Simulation summary

ZrPdTe4 (P-3m1), Pd_Te⁰ defect (next to 3 Pd), 24-atom supercell
functional: r²SCAN
density of states within about 0.4 eV of the Fermi level: 0.354 states/eV per atom

Al4PSb3 (Cm)
functional: r²SCAN
volume: 27 Å³/atom

Pd3Tl2Se2 (R-3m)
functional: r²SCAN
elastic constant C33: 68.09 GPa
elastic constant C44: 19.77 GPa
Poisson's ratio (Hill average): 0.355
longitudinal speed of sound in a polycrystal: 2.797 km/s
transverse speed of sound in a polycrystal: 1.326 km/s
elastic Debye temperature: 160.3 K

MgZr4Zn (P4/mmm)
functional: GGA-PBEsol
lattice constant a: 3.023 Å
lattice constant c: 13.66 Å

L10 VIr (P4/mmm)
functional: BEEF-vdW
density of states within about 0.4 eV of the Fermi level: 1.106 states/eV per atom

HfSSe (C2/m)
functional: HISS
theoretical band gap: 1.7 eV

SrMg2ScAu4 (R-3m), neutral Sc-on-Au antisite (4-fold site), 32-atom cell, from the pure elements
functional: LDA
remark: doubtful: it includes the strain energy of another functional's geometry
formation energy: 2.0 eV

ZrFeGa5 (P4/mmm), neutral Ga vacancy (12-fold site), 28-atom cell
functional: r2SCAN-L
density of states within about 0.4 eV of the Fermi level: 0.435 states/eV per atom